Computed values

1. Sn<sub>2</sub>ZrSe<sub>3</sub>S<sub>3</sub>, 2D sheet: MACE-MPA-0+D3(BJ) (machine-learned potential) energy of mixing from ZrSn2S6 and ZrSn2Se6 as such sheets -4.285 meV/atom